Computed values

Task: estimate the HSE06-D3(BJ)//r²SCAN+rVV10 result for the reaction Sb(CH3)3(g) → Sb(CH3)2* + CH3* (dissociative adsorption; Sb(CH3)2 goes to the As atom and CH3 to the In atom) at two bonded surface atoms (bare In and bare As) on unpassivated clean InAs(110) surface (1.57 nm² slab cell) (remark: not checked against measurements).
Answer: adsorption energy before reaction (negative if bound) -1.29 eV and energy of reaction, from isolated reactants to product -1.35 eV

Task: estimate the harmonic transition-state theory on r²SCAN+rVV10//rev-vdW-DF2 result for the reaction Cu(hfac)(vtms)* + H* → Cu(vtms)* + Hhfac* on Al-terminated θ-CuAl2(001) precovered with 13.7 H per nm² (1.83 nm² cell, Hhfac: hexafluoroacetylacetone (enol), hfac: hexafluoroacetylacetonate, vtms: vinyltrimethylsilane, SiC5H12) (remark: the same calculation in rev-vdW-DF2 missed its lab check on clean surfaces' barriers; the surface itself rearranges; the layer rearranges into a higher form than its reference, and a lower one may exist; it may split as it lands; may include a further rebuilding of the surface; may be too fast, as any rise to the separated fragments isn't counted).
Answer: common logarithm of the rate constant of the forward reaction in s⁻¹ per site, at 200 °C and unit coverages -8.2, common logarithm of the rate constant of the forward reaction in s⁻¹ per site, at 300 °C and unit coverages -4.4 and common logarithm of the rate constant of the forward reaction in s⁻¹ per site, at 400 °C and unit coverages -1.7

Q: What does LAK on r²SCAN geometries give for an O atom (bonded to 2 In and 1 Ga; 2.86 Å from the defect) at an O vacancy holding one H (charge +1; as H on metal; the missing O was bonded to 2 In and 2 Ga; nearest metals Ga at 2.1 Å, In at 2.2 Å, Ga at 2.4 Å, In at 2.9 Å and In at 3.4 Å) in amorphous ternary oxide containing indium and gallium in a mole ratio of 1 to 1 (remark: such values missed their lab check; a learned potential made the glass; the structure isn't a minimum in HSE06; the sign means little, as η is near 1)?
A: The ¹⁷O C_Q is 5.06 MHz.

Task: estimate the DD-r²SCAN result for substitutional sulfur (S_{C}) in cubic diamond (carbon) (overall spin moment 0 μB when the defect charge is +2, 1 μB when it is +1) (remark: such values missed their lab check).
Answer: PL FWHM (0 K, electron capture, initial charge +2) 0.35 eV and spectral width of the emission at T = 0 K (h⁺ capture, initial q = +1) 0.47 eV

Task: estimate the optB88-vdW//rev-vdW-DF2 result for the reaction SiCH3* + H* → CH4* + Si* on Si-terminated Mo5Si3(110) (remark: the same calculation in rev-vdW-DF2 missed its lab check; a lower path, on which other bonds change too, may exist).
Answer: energy barrier measured from the isolated adsorbed reactants 2.70 eV

Q: What does PBEsol on r²SCAN+rVV10 geometries give for a free-standing (-111) slab of monoclinic (P21/c) ZrO2 with 6 cation layers (H2O-covered faces (2 per face), doped with 2 Al on Zr sites and 1 O vacancy per 44 Å² cell, dopants one cation layer below the surface) (remark: not checked against measurements; sensitive to the arrangement of H)?
A: The vacuum-level step change ΔΔE_vac (doped minus undoped, dopant side minus opposite side) is -0.31 eV.

Task: estimate the r²SCAN+rVV10 result for a free-standing (-101) slab of monoclinic (P21/c) ZrO2 with 8 cation layers (NH3 adsorbed on both faces, 3 per 35 Å² on each) (remark: not checked against measurements; sensitive to the arrangement of H; the k-mesh can miss a band edge).
Answer: depth of the bulk conduction band minimum below the mean vacuum level of the two faces 0.21 eV

Q: What does DD-PBE0 on HSE06 geometries give for the cadmium–fluorine complex (Cd_{Ga}–F_{N}) in wurtzite gallium nitride (P63mc, No. 186) (charge 0, spin 1/2, about C1 symmetry, nucleus: F with 2 Ga at 1.96 Å and 1 Cd at 2.36 Å, part of the defect, 2.48 Å from the atom with the most spin) (remark: this charge is never the stable one)?
A: The a_iso(¹⁹F) is 1544 MHz, the anisotropic hf coupling A_aniso of ¹⁹F (A∥ = A_iso + 2A_aniso) is 85.8 MHz and the atomic spin population (Voronoi partitioning) is 0.123 electrons.